Simulation summary

rhombohedral Sc8CTe3Se3 in No. 166; r2SCAN meta-GGA; Drude plasma frequency: 2.28 eV; √⟨v_F²⟩: 2.97 ×10⁵ m/s; product of resistivity and mean free path: 29.5 ×10⁻¹⁶ Ω m²; plasma frequency along the direction where it is lowest: 1.72 eV; largest principal value of ωp: 2.51 eV; resistivity × MFP along the best axis: 24.8 ×10⁻¹⁶ Ω m²